DFT results

According to DFT-PBE, HgZn3S3Se (P3m1) (remark: doubtful) has a static relative permittivity of 12.

In the lab, PbF2 (Fm-3m) shows a static permittivity of 29 (fluorite, single crystal, 298 K). According to DFT-PBE, cubic PbF2 (Fm-3m) (remark: doubtful) has a static relative permittivity of 33.

At the DFT-PBEsol level, rhombohedral GaAlO3 (R3m) shows a static relative permittivity of 13.

At the DFT-r2SCAN level, trigonal GaAl2B3N6 (P3m1) shows a static relative permittivity of 10.

At the DFT-PBEsol level, InAlN2 (P3m1) (+1.5% uniaxial strain along [1-100]) (remark: doubtful) shows a static relative permittivity of 11.

As measured, unstrained SiC (3C and 6H) has a static permittivity of 9.7. According to DFT-PBEsol, 2H-SiC (P6_3mc) (under biaxial strain of -1% in the (0001) plane) has a static relative permittivity of 11.

According to DFT (LDA), CsAsF6 (R-3) has a static relative permittivity of 4.

At the DFT-PBEsol level, Sc2InAlN4 (R-3m) (-2% uniaxial strain along [0001]) shows a static relative permittivity of 35.

As measured, Ti0.5Si0.5O2 (alloy) has a static permittivity of 23 (sol-gel film calcined at 600 C, 0.5 kHz to 13 MHz, approximate). At the DFT-PBEsol level, TiSiO4 (F-43m) shows a static relative permittivity of 5.

At the DFT-PBE level, orthorhombic BaMgTi2O6 (Pmm2) shows a static relative permittivity of 16.

In the lab, unstrained NaBr (Fm-3m) shows a static permittivity of 6.28. At the DFT-PBEsol level, rocksalt NaBr (under biaxial strain of -1.2% in the (001) plane) shows a static relative permittivity of 6.

At the PBE+D3(BJ) level, hexagonal BiTeI (P6_3mc) (remark: doubtful) shows a static relative permittivity of 26.